Computed values

Q: What does r2SCAN+D4 give for In2Al3As3P2 (R3m)?
A: The static dielectric constant κ is 11.

Q: What does SevenNet-0+D3(BJ) (machine-learned potential) give for BaCdSe2O6 (R-3) (on the lattice of BaSrSe2O6)?
A: The softest optical mode frequency at q = 0 (negative if unstable) is 52.06 cm⁻¹.

Task: estimate the PET-MAD-S 1.6 (machine-learned potential) result for Ag1 O8 Se2 Tl1 (C2/m, no. 12).
Answer: bulk modulus B0 32 GPa

Task: estimate the HSE06 result for LiAlI4 (I-4) (-1.5% biaxial strain in the (100) plane, other dimensions held).
Answer: computed minimum vertical band gap 4.935 eV, strain energy per atom 0.797 meV atom⁻¹ and average in-plane normal stress (+ tensile, − compressive) -0.205 GPa